According to r²SCAN+rVV10, MnCoS2 (Pmc21) has a total magnetic moment per atom of 0.50 μB per atom.
At the r2SCAN level, CaLiSb (P63mc) shows a cell volume per atom of 24.7 Å³ per atom.
At the r²SCAN+rVV10 level, Hg3TeBr6 (P1) shows a ρ_calc of 5.96 g/cm³ and a cohesive energy E_c of 1.82 eV/atom.
At the HSE06 level, NbCuK2Se4 (Fddd) shows a calculated E_g (direct) of 2.30 eV.
At the r2SCAN level, ScMnBi2 (P-3m1) shows a maximum local moment m_max of 4.18 μB, a magnetization of 0.46 T, a modulus of the electron spin polarization P(E_F) of 80 % and an energy gain of the FM state over the most stable alternative spin configuration of 72 meV per magnetic atom.
At the r2SCAN level, BaAgGe5 (I-4m2) shows a cell volume per atom of 25.5 Å³ per atom.
At the r2SCAN level, CuNiSc3Si (P21/m) shows a ρ_calc of 4.49 g/cm³, an energy above the convex hull of competing phases of 42 meV atom⁻¹, a cohesive energy E_c of 4.76 eV/atom and a Fermi-level density of states of 0.57 per eV per atom.
According to r²SCAN+U, CsCr2F6 (I41/amd) has a cell volume per atom of 16.0 Å³ per atom.
At the PBE level, SiO2 (Immm) shows a total magnetic moment per atom of 0.00 μB per atom.
At the r2SCAN level, BaRh4O8 (C2/m) shows a cell volume per atom of 11.6 Å³ per atom.
At the r2SCAN level, FeK2O4 (Pnma) shows a ρ_calc of 2.90 g/cm³, an energy above the convex hull of competing phases of -99 meV atom⁻¹ and a cohesive energy E_c of 4.10 eV/atom. Experiment gives FeK2O4 (Pnma) a density of 2.829 g/cm³.
According to r2SCAN, MnRe3C (P3m1) has a cell volume per atom of 12.8 Å³ per atom.
At the r2SCAN level, Rb3PbBi3 (Cm) shows a total magnetic moment per atom of 0.00 μB per atom.
According to r2SCAN, AlNaSi3O8 (P1) has a ρ_calc of 2.37 g/cm³ and a cohesive energy E_c of 6.17 eV/atom. In the lab, AlNaSi3O8 (high albite, P-1) shows a density of 2.61 g/cm³ (from X-ray cell).
At the G0W0 with the Bethe-Salpeter equation (from r²SCAN) level, N2H8Br4 (P2221) shows a calculated optical gap E_opt from G_0W_0 plus the Bethe-Salpeter equation of 2.61 eV, a G0W0-BSE energy of the first direct exciton of 2.61 eV and a calculated excitonic binding energy entering the optical bandgap of 1.80 eV.
At the r²SCAN+U level, Sc2V5O8 (P2) (remark: the magnetic order is undecided) shows a total magnetic moment per atom of 0.00 μB per atom.